Computed values

Calculations on a Tc atom occupying a Ti lattice site (Tc_Ti) in rutile TiO2 (P4_2/mnm) (charge +2, spin 1/2, about C2 symmetry, nucleus: O with 3 Ti at 1.90 to 2.04 Å, 3.57 Å from the atom with the most spin, mean of 2 alike) with r²SCAN on HSE06 geometries yield a Voronoi spin population of the atom of 0.002 electrons.